Task: estimate the HSE06-D3(BJ)//r2SCAN+rVV10 result for the etch step (*N)2(*NH)SiF + HF(g) + HF(g) → (*N)(*NH)SiF2 + *NH + HF(g) (HF breaking the Si-N back bond (to *N), with a second HF as the proton's relay) on β-Si3N4(0001) with 6.0 NH2 and 6.0 NH per nm² (1.50 nm² cell) (remark: r2SCAN+rVV10 missed its lab check on barriers; a barrierless path may exist; a higher saddle may lie on the way; the saddle covers only part of the step).
Answer: activation energy from the adsorbed state 1.69 eV, relative energy of the transition state, with the separated reactants as zero 0.11 eV and reverse barrier from the adsorbed products 0.23 eV

Task: estimate the rev-vdW-DF2 with HSE06 band edges result for the K interstitial (K_i) in ordered Sc0.125Al0.875N [Cm, #8] (ordered alloy, chemical potentials referenced to the elemental phases) (remark: a lower state may be missing; not converged with the cell's size; not checked against measurements).
Answer: formation energy with the Fermi level at midgap 7.28 eV and defect charge state q (E_F at midgap) 1 e

Q: What does r2SCAN meta-GGA give for a Zn atom (bonded to 4 O; 2.53 Å from the defect) at interstitial H (charge +1; as a hydroxyl; nearest metals Zn at 2.2 Å, Zn at 2.5 Å, Ga at 2.7 Å, Zn at 2.7 Å and Ga at 2.8 Å) in amorphous ternary oxide containing gallium and zinc in a mole ratio of 1 to 1 (remark: such values missed their lab check; a learned potential made the glass; includes a lasting rearrangement of the glass)?
A: The ⁶⁷Zn NQCC (C_Q) is 23.7 MHz and the asymmetry η_Q of the quadrupole coupling tensor is 0.80.

Task: estimate the r2SCAN meta-GGA result for a Zn atom (with a share of the trapped electrons; neighbours O at 1.94 and 1.97 Å; nearest metal Zn at 2.37 Å; 2.89 Å from the defect) at interstitial H (charge -1; as a hydroxyl; nearest metals Ga at 2.4 Å, Zn at 2.4 Å, Zn at 2.5 Å, Zn at 2.6 Å and Zn at 2.7 Å) in amorphous ternary oxide containing gallium and zinc in a mole ratio of 1 to 2 (remark: a learned potential made the glass; metals trap two of the electrons, and in HSE06 such forms are almost never as stable as charge +1).
Answer: Δn_s in the atomic sphere relative to the same atom without the defect 0.21

Task: estimate the HSE06 on r2SCAN geometries result for an O atom (bonded to 1 In and 3 Zn; 2.88 Å from the defect) at an O vacancy holding one H (charge -1; as H on metal; the missing O was bonded to 1 Ga and 2 Zn; nearest metals Zn at 1.4 Å, Ga at 1.8 Å, Zn at 2.0 Å, Zn at 3.4 Å and In at 3.6 Å) in amorphous multicomponent oxide with In, Ga and Zn cations in a mole ratio of 1:1:4 (remark: such values missed their lab check; a learned potential made the glass; it may ionize in a larger cell; metals trap two of the electrons, and in HSE06 such forms are almost never as stable as charge +1).
Answer: NQCC C_Q for ¹⁷O -2.62 MHz

Q: What does B3LYP-D4/C-PCM give for the fourth transition state in the aqueous cleavage of the Si-O bond of SiF3-OHf(OH)3 (a cluster model of a silicate of Hf) by F⁻ (3 further explicit waters, etchant at 1 mol/L, associative path; at this point: Si-O breaks)?
A: The r(Si–O_leaving) is 2.910 Å and the abs(ν_imag) is 77 cm⁻¹.

Q: What does transition-state theory on RPBE with PBEsol's prefactor give for a single Hf adatom on Pd(100) (remark: the same calculation in r2SCAN+rVV10 missed its lab check on barriers; the program warned about an electronic state; the slab's magnetism may be an artefact)?
A: The per-path rate constant for hopping in the lowest-barrier direction at 25 °C is 9.3e-11 s⁻¹, the per-path rate constant for hopping in the lowest-barrier direction at 100 °C is 3e-06 s⁻¹, the per-path rate constant for hopping in the lowest-barrier direction at 250 °C is 0.40 s⁻¹ and the per-path rate constant for hopping in the lowest-barrier direction at 400 °C is 280 s⁻¹.

Q: What does r2SCAN with HSE06 band edges give for Na replacing Ti (NaTi) in cubic O3SrTi (remark: a charge may not be stable; the host's gap is unsure; the carriers probably lie mostly on the host's atoms)?
A: The ε(+/3−) − E_v is 0.80 eV and the E_c − ε(+/3−) is 2.54 eV.